Computed values

According to SevenNet-l3i5 (machine-learned potential), Ga3Al2Bi3Sb2 in C2, no. 5 (under biaxial strain of +1.6% in the (001) plane) (remark: without LO-TO splitting) has a highest phonon wavenumber at q = 0 (without LO–TO splitting) of 223 cm-1.
At the rVV10 level, VS2 in R3m shows a net magnetization of 0.29 μ_B/atom.
According to DFT (PBEsol), In5Al2As5Bi2 in R3m, no. 160 has an arithmetic mean of the Voigt and Reuss shear moduli of 22.23 GPa, a Hill-averaged Young's modulus of 58.24 GPa, an elastic stiffness coefficient c11 of 84.87 GPa, an elastic stiffness coefficient c12 of 36.84 GPa, an elastic stiffness coefficient c13 of 30.91 GPa and an elastic stiffness coefficient c33 of 92.29 GPa.
According to MACE-MPA-0 (machine-learned potential), Ta3CuZn2 in P4/mmm, no. 123 has a formation energy of 0.05 eV atom⁻¹.
At the HSE06 hybrid DFT level, FrK4Br5 in Immm, no. 71 shows a calculated lowest direct bandgap of 5.178 eV.
According to DFT (PBEsol), Cd2PbS3 in P6_3mc, no. 186 has a formation energy of -0.51 eV atom⁻¹.
According to PET-OMat-S (machine-learned potential), Mg2AlSi in Amm2, no. 38 (remark: without LO-TO splitting) has a highest phonon wavenumber at q = 0 (without LO–TO splitting) of 380 cm-1.
According to HSE12, Pd8Ga in I4/mmm, no. 139 has a calculated VBM–CBM gap of 0.00 eV.
According to HSE06 hybrid DFT, NaHSe in R3m has a calculated VBM–CBM gap of 3.53 eV.
According to HSE06 hybrid DFT, BaTa2O6 in Pbam, no. 55 has a formation energy of -3.12 eV atom⁻¹.
According to DFT (PBEsol), Ga4SnSb2S in I-42m, no. 121 has a wavenumber of the lowest-lying optical phonon at the Brillouin zone centre (negative if imaginary) of 51.65 cm-1, a κ_l,avg (300 K) of 7.699 W/(m·K), a lattice thermal conductivity perpendicular to the c axis at 300 K of 8.162 W/(m·K), a κ_L along the c axis at 300 K of 6.774 W/(m·K) and an average κ_L at 300 K (isotopically pure) of 7.799 W/(m·K).
At the DFT (PBEsol) level, NaLiMgS2 in P3m1 (remark: doubtful) shows a wavenumber of the lowest-lying optical phonon at the Brillouin zone centre (negative if imaginary) of 127.4 cm-1.
According to HSE06 hybrid DFT, CsCl-type LiPd (under biaxial strain of +3% in the (111) plane) (remark: without LO-TO splitting) has a highest phonon wavenumber at q = 0 (without LO–TO splitting) of 383 cm-1.
At the WC level, Au2ZrAl in P4/mmm, no. 123 (at the lattice parameters of Au2AgAl) (remark: doubtful) shows a DOS near E_F (about ±0.2 eV) of 0.640 states/eV per atom and a Fermi-surface average of v_F of 5.430 10⁵ m/s.
At the r2SCAN meta-GGA level, NaScTi2O6 in R3, no. 146 shows a formation energy of -3.27 eV atom⁻¹.
At the RPA@r2SCAN level, LiMgSeCl in R3m, no. 160 shows a formation energy of -1.75 eV atom⁻¹.